Computed values

| crystal | case | method | remark | areal density of contacts from the film's Sc to the electrode's Pt [per nm²] | shortest length of contacts from the film's Sc to the electrode's Pt [Å] | mean length of contacts from the film's Sc to the electrode's Pt [Å] |
|---|---|---|---|---|---|---|
| short-circuited Pt(110)/wurtzite Al₀.₆₇Sc₀.₃₃N(0001)/Pt(110) capacitor | 8 cation planes thick, ordered alloy with zigzag chains of the rarer cation, fcc Pt strained to fit the film, abrupt single-domain model, at the interface that the polarization points toward | r2SCAN+rVV10 | not checked against measurements; the electrode is strained by up to 6.5% | 13.3 | 2.74 | 3.01 |